Computed values

r2SCAN run on Y5MgGa4 (P4/mmm) finished: interband imaginary permittivity ε″ at 0.5 eV = 17, interband imaginary permittivity ε″ at 0.75 eV = 18, interband imaginary permittivity ε″ at 1 eV = 30, interband imaginary permittivity ε″ at 1.25 eV = 46, interband imaginary permittivity ε″ at 1.5 eV = 39, interband imaginary permittivity ε″ at 2 eV = 28
r2SCAN run on Ca5AuSn4 (P4/mmm) finished: σ_abs/V for a small spherical nanoparticle in water at λ = 400–700 nm = 29 μm²/μm³, σ_abs/V for a small spherical nanoparticle in water at λ = 700–1350 nm = 3.6 μm²/μm³
r2SCAN run on NbV4Sn (F-43m) finished: volume dependence of the magnetic moment, ∂ln m/∂ln V = 0.78, bulk modulus = 171 GPa
HSE06 run on PuThBr6 (R-3, #148) finished: calculated Eg = 1.30 eV
HSE06 run on Eu3Se2O6Cl2 (C2, #5) finished: calculated minimum vertical gap between the valence and conduction bands = 2.51 eV
r2SCAN+rVV10 shifted to the HSE06 gap run on K2CaMgAs2 (P-4m2) finished: n⊥c (λ = 589 nm) = 2.91, n (E ∥ c, λ = 589 nm) = 2.77
r2SCAN run on Ti6GaC4 (Cmcm) finished: number of 2p electrons per carbon atom in filled states = 3.4, EF-referenced center of mass of the occupied C 2p partial DOS = -3.18 eV
HSE06 run on Nb2TiSr3O9 (P-3m1, #164) finished: calculated Eg = 0.00 eV
r2SCAN+rVV10 run on AgICl2 (C2/m) finished: average Ag Bader charge = 0.65 e, average I Bader charge = 0.34 e, average Cl Bader charge = -0.50 e
r2SCAN run on RuZr3O (Cmcm, #63) finished: reflectance at a wavelength of 450 nm = 50 %, reflectance at a wavelength of 550 nm = 50 %, reflectance at a wavelength of 633 nm = 52 %, reflectance at a wavelength of 650 nm = 52 %
r2SCAN run on ZnMoTiHf (P4mm, #99) finished: magnitude of CQ(Ti) = 8.13 MHz, highest ν_NQR(Ti) = 1.74 MHz, principal component of the electric field gradient at the molybdenum site = 9.42 ×10²¹ V/m², η of the EFG at Mo = 0.00, magnitude of CQ(Mo) = 5.01 MHz, highest ν_NQR(Mo) = 1.50 MHz
r2SCAN+rVV10 run on C13H16AgBrN2 (P-1, #2) finished: stiffness coefficient c24 = -0.4 GPa, stiffness coefficient c25 = 0.8 GPa, stiffness coefficient c26 = -3.8 GPa, stiffness coefficient c34 = -1.5 GPa, stiffness coefficient c35 = 1.0 GPa, stiffness coefficient c36 = -2.4 GPa